Calculated properties

With PBEsol at r2SCAN's lattice, we obtain for Mo_In-Oᵢ in bixbyite In₂O₃ [Ia3̄, no. 206] (charge 0, C1 symmetry, local vibrational mode: the 3rd highest of 6, mostly of atoms other than the defect's O) (remark: its lab check passed, but had no case like this) a harmonic wavenumber of 651 1/cm.
Calculations on AlTi [P4/mmm, no. 123] (L1₀, (001)[110] shear, other stresses relaxed) with RPBE (remark: past the first instability in r2SCAN) yield a shear stress based on instantaneous area at a shear strain γ of 21% of 15.1 GPa, a shear stress based on instantaneous area at a shear strain γ of 24.5% of 15.3 GPa and a shear stress based on instantaneous area at a shear strain γ of 28% of 14.8 GPa.
Calculations on one H2O molecule in Y₂Si₂O₇ with an amorphous structure (min.-energy site, 1 cell, d(center–nearest atom) = 2.55 Å in pristine glass, min. contact d(H···O) = 1.66 Å) with PBE0-D3(BJ) on r2SCAN+rVV10 geometries (remark: not checked against measurements; a learned potential made the glass; for the intact gas, which may also react with the glass) yield a solution energy (relative to the free gas, negative if bound) of -1.12 eV.
With r2SCAN meta-GGA, we obtain for Sc on Hf's site next to interstitial H in monoclinic HfO2 [P21/c] (charge 0, atom: Sc with 7 O at 2.10 to 2.21 Å and 1 H at 2.23 Å, part of the defect) a Sc Bader charge q (ground state) of 2.10 e.
Calculations on an O atom (bonded to 2 In and 1 Zn; to 3 In and 1 Zn without the defect; 3.92 Å from the defect) at an O vacancy (charge +2; the missing O was bonded to 2 In and 1 Ga; nearest metals In at 2.0 Å, Ga at 2.1 Å, Ga at 2.5 Å, In at 2.7 Å and Ga at 3.3 Å) in amorphous InGaZnO4 (cooled at 3 K/ps) with r2SCAN meta-GGA (remark: such values missed their lab check; a learned potential made the glass; the sign means little, as η is near 1) yield a ¹⁷O quadrupole coupling constant (C_Q) of -3.32 MHz and a ηQ of 0.95.
Calculations on a C atom (bonded to 2 C and F) of intact adsorbed hexafluorobutadiene on bare (100) face of MgO (adsorbate coverage of 0.71 per nm²) with r2SCAN ΔSCF on r2SCAN+rVV10 geometries (remark: its lab check passed, but had no case like this; at best metastable, as a reacted form is lower) yield a C 1s BE (vs. E_vac of the adsorbate-free surface, one-point calibration to experiment) of 291.54 eV.
With r2SCAN+rVV10//rev-vdW-DF2, we obtain for the reaction Co(CH3CH(CH2)CH3)(tmeda)Cl* → Co(CH3C(CH2)CH3)(tmeda)Cl* + H* on Al/Co-terminated CoAl(110) (tmeda: tetramethylethylenediamine) (remark: the same calculation in rev-vdW-DF2 missed its lab check; a bond is so stretched that an adsorbate may be little more than its pieces; the energy of spin polarization is rev-vdW-DF2's; may be too high, as its change with spin is borrowed; the barrier may be far too high, as the path may not begin at the reactant's lowest pose; the slab's lower magnetic state isn't used) an energy barrier for the surface reaction from the adsorbed initial state of 0.78 eV.
With PBEsol ΔSCF on r2SCAN+rVV10 geometries, we obtain for a surface Si atom (bonded to 3 Si, and to F of the adsorbate; level with the adsorbate-free surface's top heavy atom) beside reacted NF3 (split into F2HN (with H from the slab, with no bond to the surface) and F (on Si)) on H-terminated Si(110) (one H per top-layer Si atom) (adsorbate coverage of 0.80 per nm²) (remark: other products may be lower) a Si 2p3/2 BE (vs. E_vac of the adsorbate-free surface, one-point calibration to experiment) of 105.15 eV and a ΔBE(Si 2p3/2) vs. the substrate peak of 1.12 eV.
With rev-vdW-DF2, we obtain for a single Br-for-Ru substitution 4.2 Å under the mixed Al–Ru termination of RuAl(110) a Δz of Br from the topmost clean-surface atoms (positive outward) of -3.81 Å, an off-center displacement of Br of 0.47 Å, a r(Br–nearest Al) of 2.55 Å, a r(Br–nearest Ru) of 2.66 Å, an AIM atomic charge q_Br of -0.75 e and a largest shift in a host atom's position of 0.43 Å.
Calculations on the gas-phase reaction Pt(CH₃)₂(CO)₂ + HBr → Pt(CH₃)Br(CO)₂ + CH₄ with PW6B95-D3(BJ)//ωB97X-D3(BJ) (remark: the same calculation in ωB97M-V missed its lab check on transition metals' reaction enthalpies) yield a molar reaction enthalpy ΔrH at T = 298 K of -126.0 kJ mol⁻¹.
Calculations on a Ga atom (bonded to 4 O; to 5 O without the defect; 2.10 Å from the defect) at an O vacancy (charge +2; the missing O was bonded to 2 In and 2 Ga; nearest metals Ga at 2.0 Å, Ga at 2.1 Å, In at 2.6 Å, In at 2.7 Å and In at 3.6 Å) in amorphous In-Ga oxide (In:Ga = 3:1) with r2SCAN meta-GGA (remark: such values missed their lab check; a learned potential made the glass) yield a C_Q(⁷¹Ga) of -14.8 MHz and a ηQ of 0.45.
With RPBE on rescaled PBEsol geometries, we obtain for the open step along [11-2] on the Ti-ended (111) surface of TiN [Fm-3m] (unreconstructed, one layer high, from the vicinal (375) surface with terraces 7.4 Å wide, lowest-energy edge termination in PBEsol at midway chemical potentials, whose least coordinated atom is Ti with 3 neighbours, with 1 more N atom per period than the crystal and its terraces would have) (remark: the same calculation in r2SCAN+rVV10 missed its lab check; the unreconstructed terrace may be unstable against steps) a formation energy per step period at the center of the chemical potential range bounded by the pure elements of -968 meV, a step line energy at the midpoint of the chemical potential range bounded by the pure elements of -184.6 meV/Å, a formation energy per step period at the chemical potential of elemental titanium of 567 meV and a formation energy per step period at the chemical potential of elemental nitrogen of -2502 meV.
Calculations on thermal ALD of TiSi2 on Si/Ti-terminated C54-TiSi2(131) (axes a < b < c) from TiF4, then Si3H8 (doses: 10 Pa for 2 s then 100 Pa for 10 s, with 5 s purges) with a mean-field microkinetic model on optB88-vdW//rev-vdW-DF2 (worse than guessing on published processes) (remark: this model missed its lab check; some by-products' volatility is assumed; no growth of TiSi2; that may be false, as this functional puts deposition too far uphill; the outcome rests on a by-product's vapour pressure, which is very unsure) yield a net Si atom uptake per ALD cycle at 400 °C of 0.093 atoms/nm² and a net Ti atom uptake per ALD cycle at 400 °C of 0.047 atoms/nm².
Calculations on the S_O defect in ordered Hf₀.₅Zr₀.₅O₂ [Pc, no. 7] (polar orthorhombic phase, Hf and Zr in alternate (001) planes, charge +1, spin 1/2, on the O site with 2 Hf and 1 Zr at a mean 2.11 Å, about C1 symmetry, nucleus: O with 2 Zr at 2.05 to 2.14 Å and 1 Hf at 2.14 Å, 3.02 Å from the atom with the most spin) with HSE06 hybrid DFT (remark: this charge is never the stable one) yield a ¹⁷O hyperfine coupling (Axx + Ayy + Azz)/3 of -6.32 MHz, a ¹⁷O anisotropic hfi parameter (A∥ − a)/2 of -3.02 MHz, a ¹⁷O quadrupolar coupling constant CQ of 2.16 MHz, a quadrupolar asymmetry parameter ηQ of 0.52, an atomic spin population (Voronoi partitioning) of 0.017 electrons and a PAW-sphere s spin population of the atom of 0.001 electrons.
Calculations on a lone Fe ad-atom on Zn(0001) with DFT (PBEsol) (remark: the same calculation in r2SCAN+rVV10 missed its lab check on barriers) yield a ΔE_hop, easy direction of 0.155 eV and an Ea (exchange mechanism, adatom with surface atom) of 0.608 eV.
With transition-state theory on r2SCAN+rVV10, we obtain for the reaction O-Mn(iPr-amd)* + H2 → O-MnH* + HiPr-amd (co-reactant's ligand exchange; following O-H* + Mn(iPr-amd)2 → O-Mn(iPr-amd)* + HiPr-amd; the grafted Mn is bonded to one O and one OH of the surface; iPr-amd = N,N'-diisopropylacetamidinato) on α-cristobalite SiO₂(101) with 4.9 single Si-OH groups per nm² (surface supercell of 1.63 nm²) (remark: this method missed its lab check on barriers; a lower path may exist; the products lie above the transition state) a log10(rate/s⁻¹) per free site from the gas at 1 Torr, 100 °C of -9.7, a log10(rate/s⁻¹) per free site from the gas at 1 Torr, 200 °C of -6.8, a log10(rate/s⁻¹) per free site from the gas at 1 Torr, 300 °C of -5.0 and a log10(rate/s⁻¹) per free site from the gas at 1 Torr, 400 °C of -3.7.